Calculated properties

scalar-relativistic r2SCAN gives a single gas-phase pair of neutral He and Ga atoms (lowest electronic state found) a HOMO energy at 0.07 Å of -6.09 eV, a HOMO energy at 0.1 Å of -6.04 eV, a HOMO energy at 0.125 Å of -6.00 eV, a HOMO energy at 0.15 Å of -5.94 eV, a HOMO energy at 0.2 Å of -5.83 eV and a HOMO energy at 0.25 Å of -5.77 eV.
scalar-relativistic r2SCAN gives an isolated pair of neutral Na and Y atoms (lowest electronic state found) a HOMO energy at 1.1 Å of -3.28 eV, a HOMO energy at 1.2 Å of -2.95 eV, a HOMO energy at 1.3 Å of -2.76 eV, a HOMO energy at 1.4 Å of -2.69 eV, a HOMO energy at 1.5 Å of -2.83 eV and a HOMO energy at 1.6 Å of -3.01 eV.
scalar-relativistic r2SCAN predicts that a single gas-phase pair of neutral He and Pd atoms (lowest electronic state found) has a HOMO energy at 0.7 Å of -5.87 eV, a HOMO energy at 0.8 Å of -5.80 eV, a HOMO energy at 0.9 Å of -5.67 eV, a HOMO energy at 1 Å of -5.51 eV, a HOMO energy at 1.1 Å of -5.32 eV and a HOMO energy at 1.2 Å of -5.13 eV.
scalar-relativistic r2SCAN gives a free pair of neutral bromine atoms (lowest electronic state found) a HOMO energy at 2.2 Å of -6.97 eV.
scalar-relativistic r2SCAN predicts that a single gas-phase pair of neutral Ta and Bi atoms (lowest electronic state found) has a HOMO energy at 1.6 Å of -4.54 eV, a HOMO energy at 1.8 Å of -4.75 eV, a HOMO energy at 2 Å of -4.95 eV, a HOMO energy at 2.2 Å of -4.92 eV and a HOMO energy at 2.4 Å of -5.01 eV.
scalar-relativistic r2SCAN predicts that an isolated pair of neutral Ru atoms (lowest electronic state found) has a HOMO energy at 0.3 Å of -5.02 eV, a HOMO energy at 0.35 Å of -4.27 eV, a HOMO energy at 0.4 Å of -4.08 eV, a HOMO energy at 0.45 Å of -4.11 eV, a HOMO energy at 0.5 Å of -4.79 eV and a HOMO energy at 0.6 Å of -4.24 eV.